Calculated properties

| Crystal | Symmetry | Method | Remark | B0 [GPa] |
|---|---|---|---|---|
| RuBiK2O6 | Fm-3m, No. 225 | r²SCAN | doubtful: two programs disagree under PBEsol | 56 |